Crystal, Case, Method, Remark, s-orbital spin population in the atom's PAW sphere [electrons]
amorphous InGaZnO4, "H atom (neighbours Zn at 1.73 Å (which has 4 O), Zn at 1.76 Å (4 O), In at 2.35 Å (5 O); nearest O at 2.26 and 2.33 Å) with the most spin in its sphere at interstitial H (charge 0; as H on metal; nearest metals Zn at 1.7 Å, Zn at 1.8 Å, In at 2.4 Å, Zn at 2.5 Å and In at 3.2 Å)", HSE06 on r2SCAN geometries, a learned potential made the glass; this form is never the stable one in HSE06, 0.214